Simulation summary

crystal  space group  case  method  remark  result
LaBiSc2O6  R3  constrained to the LaBiAl2O6 lattice  HSE06 hybrid DFT  -  theoretical direct gap Eg,dir 3.716 eV
ordered PbS0.4Se0.6  Immm  -  DFT (PBEsol)  -  Hill shear modulus 30.90 GPa; Hill Young's modulus EH 78.32 GPa; ν (Hill average) 0.267; longitudinal sound velocity vl (polycrystalline) 3.461 km s⁻¹; transverse elastic wave velocity in the polycrystal 1.950 km s⁻¹; θD from the mean sound velocity 214.4 K
ordered Hg0.5Zn0.5GeBi2  I-4  -  SevenNet-l3i5 (machine-learned potential)  without LO-TO splitting  ω_max(Γ) 154 1/cm
ordered Cs0.5K0.5MgSb0.25P0.75  I4mm  constrained to the Cs2K2Mg4SbAs3 lattice  PET-OMat-S (machine-learned potential)  without LO-TO splitting  ω_max(Γ) 318 1/cm
NaRb2TlF6  R-3  (0001) biaxial strain, ε = -0.75%  HSE06 hybrid DFT  -  theoretical direct gap Eg,dir 5.697 eV
TaNb2Rh3  P4/mmm  -  SevenNet-l3i5 (machine-learned potential)  -  Hill shear modulus 44.65 GPa; Hill Young's modulus EH 125.9 GPa; C11 279.8 GPa; C12 194.0 GPa; C13 213.0 GPa; C33 282.9 GPa
TiFe2Co2Au  Imm2  +2% biaxial (001) strain at constant perpendicular cell length  DFT (PBEsol)  doubtful  theoretical bandgap energy 0.0 eV
HfS2  Pca21  -  DFT (PBEsol)  -  mean atomic volume 19 Å³/atom
ordered Mg0.5Zn0.5Se0.5S0.5  P1  (001) biaxial strain, ε = -2.4%  DFT (PBEsol)  -  mean atomic volume 21 Å³/atom
Ni2AgCuIn2  P3m1  (11-20) biaxial strain, ε = -1%  DFT-LDA  -  density of electronic states g(E) within roughly 0.2 eV on either side of the Fermi level 0.453 states/eV per atom; energy relative to the unstrained structure 1.702 meV per atom; mean biaxial stress (tension positive) -2.079 GPa
MgHfZrIn  P2/m  -  DFT (PBEsol)  -  mean atomic volume 21 Å³/atom
Nb2V3Fe  R-3m  -  MS1  -  density of electronic states g(E) within roughly 0.2 eV on either side of the Fermi level 0.804 states/eV per atom